a-InGaZnO4 at a low density of 5.53 g/cm³, O atom (bonded to 2 Ga and 1 Zn; 3.17 Å from the defect) (the higher in coupling of 2 such) at an O vacancy (charge +2; the missing O was bonded to 1 In and 2 Ga; nearest metals In at 2.3 Å, Ga at 2.5 Å, Zn at 2.9 Å, Ga at 3.1 Å and Ga at 3.5 Å) by HSE06 on r²SCAN geometries (remark: such values missed their lab check; a learned potential made the glass) → ¹⁷O quadrupolar coupling constant C_Q 5.80 MHz